Simulation summary

Within r2SCAN+rVV10 with HSE06 band edges, the tetragonal Ti$_{5}$Si$_{4}$ (001)/tetragonal LaOF (001) interface (remark: this method failed a lab check: a barrier's change between two metals on one substrate) is found to have a Φ$_{Bn}$ of 2.46 eV and a Φ$_{Bp}$ of 3.94 eV. Al$_{2}$Ba$_{2}$O$_{5}$ on a 4H-SiC substrate was studied in r2SCAN with hybrid band edges (remark: a learned potential made the glass), where its valence-band offset ΔE$_{v}$ (hole barrier) equals 1.64 eV. cubic ThO$_{2}$ (111) covered by tetragonal WSi$_{2}$ (110) was studied in r2SCAN+rVV10, where its d$_{min}$ (film–substrate) equals 1.74 angstrom and its interface dipole barrier equals 1.08 eV. P63/mmc Cd(0001) on Ima2 Ca2Ga2O5(010) was studied in r2SCAN+rVV10 with HSE06 band edges (remark: this method failed a lab check: a barrier's change between two metals on one substrate), where its Φ$_{Bn}$ equals 0.745 eV and its Φ$_{Bp}$ equals 3.26 eV.